According to rev-vdW-DF2, Ga₃AlN₃Sb [P3m1, No. 156] ((0001) in-plane biaxial strain of +1%) has a strain normal to the (0001) plane of -0.284 %.

According to PBE+D3(BJ), ordered GaTe₀.₅Se₀.₅ [P-6m2, No. 187] ((0001) in-plane biaxial strain of -3%) has a strain normal to the (0001) plane of 1.664 %.

According to DFT (PBEsol), In5GaN6 [P3m1] (+1.5% biaxial strain in the (0001) plane) has a strain normal to the (0001) plane of -1.103 %.

At the DFT (PBE) level, Cd₃Zn₃S₄Se₂ [P3m1, No. 156] ((0001) in-plane biaxial strain of -3%) shows a strain normal to the (0001) plane of 2.104 %.

According to DFT (PBEsol), HgB2TiO6 [R-3] (+1.5% biaxial strain in the (0001) plane) has a strain normal to the (0001) plane of -1.980 %.

According to PBE+D3(BJ), ordered VS₁.₅Se₀.₅ [P-6m2, No. 187] ((0001) in-plane biaxial strain of -1.5%) has a strain normal to the (0001) plane of 0.989 %.

At the DFT (PBEsol) level, CdSiN₂ [R3m, No. 160] ((0001) in-plane biaxial strain of -1%) shows a strain normal to the (0001) plane of 0.526 %.

At the PBE+D3(BJ) level, ordered GaSe₀.₆₂₅S₀.₃₇₅ [P3m1, No. 156] ((0001) in-plane biaxial strain of -1.5%) shows a strain normal to the (0001) plane of 0.897 %.

At the DFT (PBEsol) level, MgZnTe2 [P3m1] (-1.6% biaxial strain in the (0001) plane) shows a strain normal to the (0001) plane of 1.108 %.

According to DFT (PBEsol), Hf₄TiCN₄ [R3m, No. 160] ((0001) in-plane biaxial strain of -4.5%) has a strain normal to the (0001) plane of 3.627 %.

At the r2SCAN+D3(BJ) level, In2Ga2SSe3 [P3m1] (-1% biaxial strain in the (0001) plane) shows a strain normal to the (0001) plane of 0.593 %.

At the DFT (PBEsol) level, Hf₄AlN₃ [P6₃/mmc, No. 194] ((0001) in-plane biaxial strain of -0.5%) shows a strain normal to the (0001) plane of 0.387 %.

According to DFT (PBEsol), YRu3Si2 [P6/mmm] (-2% biaxial strain in the (0001) plane) has a strain normal to the (0001) plane of 2.331 %.

According to DFT (PBEsol), ScInGa₂O₆ [R3, No. 146] ((0001) in-plane biaxial strain of +0.75%) has a strain normal to the (0001) plane of -0.676 %.

According to DFT (PBE), InBP₂ [R3m, No. 160] ((0001) in-plane biaxial strain of -2.4%) has a strain normal to the (0001) plane of 1.181 %.

According to PBE+D3(BJ), ordered W₀.₅Mo₀.₅S₂ [P-6m2, No. 187] ((0001) in-plane biaxial strain of +3%) has a strain normal to the (0001) plane of -0.953 %.

At the DFT (PBE) level, Sr₂SiCO₆ [R32, No. 155] ((0001) in-plane biaxial strain of +1%) shows a strain normal to the (0001) plane of -1.330 %.

According to DFT (PBE), MgGeN₂ [P3m1, No. 156] ((0001) in-plane biaxial strain of +1%) has a strain normal to the (0001) plane of -0.449 %.

At the DFT (PBEsol) level, ordered CdSe₀.₅Te₀.₅ [R3m, No. 160] ((0001) in-plane biaxial strain of +1.5%) shows a strain normal to the (0001) plane of -1.288 %.

According to PBE+D3(BJ), In₄Te₂SeS [P3m1, No. 156] ((0001) in-plane biaxial strain of +1.5%) has a strain normal to the (0001) plane of -1.217 %.

At the PBE+D3(BJ) level, HfSeS [P-3m1, No. 164] ((0001) in-plane biaxial strain of +1.5%) shows a strain normal to the (0001) plane of -0.593 %.

According to DFT (PBEsol), GeSi3 [R3m] (-2.4% biaxial strain in the (0001) plane) has a strain normal to the (0001) plane of 1.130 %.

At the r2SCAN+D3(BJ) level, HfSnSSe3 [P3m1] (+1% biaxial strain in the (0001) plane) shows a strain normal to the (0001) plane of -0.609 %.

At the rev-vdW-DF2 level, ordered W₀.₅Mo₀.₅Te₂ [P-6m2, No. 187] ((0001) in-plane biaxial strain of -0.75%) shows a strain normal to the (0001) plane of 0.373 %.